Within TASK, tetragonal Sr3Pb5O8 [I4mm] (remark: doubtful) is found to have a harmonic average of the effective mass of holes over crystal directions of 1.989 m0.

LiSr2AuO4 [P4/mmm] (+2% biaxial strain in the (001) plane, other dimensions held) was studied in TASK, where its harmonic average of the effective mass of holes over crystal directions equals 1.397 m0.